{"formula": "La2Bi", "sg": "I4/mmm", "xc": "DFT-r2SCAN", "bulk modulus [GPa]": 48}
{"formula": "rubidium tungstate", "sg": "C2/m", "xc": "r2SCAN+rVV10", "bulk modulus [GPa]": 30}
{"formula": "RbTlGeTe4", "sg": "I-4", "xc": "r2SCAN+rVV10", "bulk modulus [GPa]": 13}
{"formula": "CaMg2", "sg": "P63/mmc", "lab value": "bulk modulus 28.9 GPa", "xc": "DFT-r2SCAN", "bulk modulus [GPa]": 32}
{"formula": "Lu3Zn11", "sg": "Immm", "xc": "DFT-r2SCAN", "bulk modulus [GPa]": 89}
{"formula": "Li2CaSiO4", "sg": "I-42m", "xc": "DFT-r2SCAN", "bulk modulus [GPa]": 103}
{"formula": "CdSi4P4Cl2", "sg": "P-3m1", "xc": "r2SCAN+rVV10", "bulk modulus [GPa]": 37}
{"formula": "Ru2Cu", "sg": "P-3m1", "xc": "DFT-PBE", "bulk modulus [GPa]": 229}
{"formula": "RbLaBe4P4", "sg": "P4/mmm", "case": "no spin", "xc": "DFT-r2SCAN", "bulk modulus [GPa]": 61}
{"formula": "NaYCu2O4", "sg": "Cmmm", "xc": "r2SCAN+rVV10", "bulk modulus [GPa]": 124}
{"formula": "Cs2MgSn3O8", "sg": "R-3m", "xc": "DFT-r2SCAN", "bulk modulus [GPa]": 70}
{"formula": "Ta2ReOs", "sg": "Fm-3m", "xc": "DFT-r2SCAN", "bulk modulus [GPa]": 305}
{"formula": "thallium(III) fluoride", "sg": "Pnma", "xc": "DFT-r2SCAN", "bulk modulus [GPa]": 73}
{"formula": "RbRuOF4", "sg": "P21/m", "xc": "r2SCAN+rVV10", "bulk modulus [GPa]": 25}
{"formula": "Nb3Co4Si4", "sg": "Immm", "xc": "DFT-PBE", "bulk modulus [GPa]": 214}
{"formula": "Ba2Sc2O5", "sg": "Ima2", "xc": "DFT-r2SCAN", "bulk modulus [GPa]": 108}
{"formula": "Y2ScH3Te3", "sg": "P63/mmc", "xc": "r2SCAN+rVV10", "bulk modulus [GPa]": 76}
{"formula": "Re2OsC", "sg": "P-3m1", "xc": "DFT-r2SCAN", "bulk modulus [GPa]": 422}
{"formula": "TmAu3", "sg": "P63/mmc", "xc": "DFT-PBE", "bulk modulus [GPa]": 109}
{"formula": "LiLuSn", "sg": "P63mc", "xc": "DFT-r2SCAN", "bulk modulus [GPa]": 60}
{"formula": "TlTmTe2", "sg": "P63/mmc", "xc": "r2SCAN+rVV10", "bulk modulus [GPa]": 37}
{"formula": "BaCuAl4Ge2", "sg": "P4/mmm", "xc": "DFT-r2SCAN", "bulk modulus [GPa]": 63}
{"formula": "NaReN2", "sg": "P63/mmc", "xc": "DFT-r2SCAN", "bulk modulus [GPa]": 198}
{"formula": "RbZnAlF6", "sg": "Imma", "xc": "DFT-r2SCAN", "bulk modulus [GPa]": 61}